Computed values

r²SCAN run on BaSi7P10 in P1, phosphorus-site tellurium (site 3 of 10), on 1 of 20 sublattice sites finished: lattice parameter a = 6.235 Å, unit cell dimension b = 8.152 Å, unit cell dimension c = 8.258 Å, average distance from the dopant site to its 3 nearest neighbors = 2.589 Å, relative variation of the volume per atom = 1.511 %
r²SCAN run on Sn5BiSb4 in I4/mmm finished: lattice parameter a = 4.366 Å, unit cell dimension c = 30.82 Å, density = 7.290 g/cc, average distance from each atom to its closest neighbor = 3.053 Å, shortest nearest-neighbor distance = 3.029 Å
rVV10 run on 2H-NbSe2 in P63/mmc finished: lattice parameter a = 3.508 Å, unit cell dimension c = 12.97 Å [lab value: a = 3.45 Å (2H)]
r²SCAN run on La2BiO2 in I4/mmm, Fe substituting for Bi, 11.1% Fe (remark: doubtful: the cells may differ in a second way, such as a distortion that only some of them made, so their differences needn't come from the stated change) finished: lattice parameter a = 4.105 Å, unit cell dimension c = 14.23 Å, average distance from the dopant site to its 20 nearest neighbors = 4.027 Å, relative variation of the volume per atom = 1.209 %